Simulation summary

| crystal | symmetry | case | functional | remark | result |
|---|---|---|---|---|---|
| cubic Ti2Rh6B | Fm-3m | Zr-for-Ti substitution (Zr_Ti), substituted fraction x = 1/8 | hybrid DFT (HSE06) | - | density of states within about 0.4 eV of the Fermi energy 0.419 states/eV per atom |
| tetragonal Y3NbRu4 | P4/mmm | Co-for-Ru substitution (Co_Ru) (8-fold site), substituted fraction x = 1/16 | DFT (PBEsol) | - | ΔE_sub 0.20 eV |
| ScHf3C2S2 | P3m1 | (11-20) surface, 8.4 Å film | r2SCAN+D3(BJ)-ATM+SOC | - | density of states within about 0.2 eV of the Fermi energy 0.414 states/eV per atom |
| tetragonal ThAu2Si2 | I4/mmm | (100) surface, 8.6 Å thick film | DFT (r2SCAN) | - | calculated energy band gap 0.00 eV |
| rock-salt strontium monosulfide | - | (110) surface, 4.2 Å thick film | hybrid DFT (HSE06) | - | average nearest-neighbor distance ⟨dNN⟩ 2.799 Å; slab thickness between the outermost nuclei 2.003 Å; shortest nearest-neighbor distance 2.799 Å |
| Rh4Sn5 | Fmmm | neutral Sn-on-Rh antisite (site 3 of 3), 36-atom cell | BEEF-vdW | - | density of states within about 0.4 eV of the Fermi energy 0.397 states/eV per atom |
| Ba4Nb2O9 | P63/m | Cs substituting for Ba (site 3 of 3), 1 in 8 | DFT (PBEsol) | - | net μ_spin per cell 1 Bohr magnetons; largest local magnetic moment (spin contribution) 0.233 Bohr magnetons |
| tetragonal Ca2Pd3Al4Ge | P-4m2 | - | hybrid DFT (HSE06) | - | density of states within about 0.4 eV of the Fermi energy 0.382 states/eV per atom |
| tetragonal Ir3Co4Pt | P4mm | - | PET-OMat-S (machine-learned potential) | - | bulk modulus B0 228 GPa |
| La2SeS3 | Imm2 | - | GW (G0W0@HSE06) | - | calculated energy band gap 2.90 eV |
| rhombohedral MnGeTe3 | R-3 | - | rVV10 | - | mean atomic volume 28.5 Å³/atom |
| cubic vanadium metal | Im-3m | Pb at a substitutional site (Pb_V), substituted fraction x = 1/54 | DFT (r2SCAN) | doubtful | ΔE_sub 0.00 eV |
| rhombohedral AgCu8 | R-3 | (10-11) surface, 7.6 Å thick film | DFT (PBEsol) | - | work function Φ 4.48 eV |
| monoclinic V2MoTe6 | C2/m | - | rVV10 | - | density of states within about 0.2 eV of the Fermi energy 0.447 states/eV per atom |
| monoclinic PtTeCl2 | P21/m | Bi-for-Pt substitution (Bi_Pt), substituted fraction x = 1/8 | r2SCAN-L | - | net μ_spin per cell 1 Bohr magnetons; largest local magnetic moment (spin contribution) 0.356 Bohr magnetons |
| SrMoN3 | P1 | Ge substituting for N (site 4 of 6), 1 in 18 | hybrid DFT (HSE06) | - | calculated largest spacing between adjacent energy levels near the Fermi level 0.896 eV; calculated energy of the lowest unoccupied state relative to the highest occupied state 0.896 eV; net μ_spin per cell 1 Bohr magnetons; largest local magnetic moment (spin contribution) 0.327 Bohr magnetons |